We ran r2SCAN meta-GGA on KVO2(TeO3) [Pna21] and found that its density is 4.04 g/cm³, its energy above competing phases is 14 meV/atom and its cohesive energy is 4.74 eV/atom.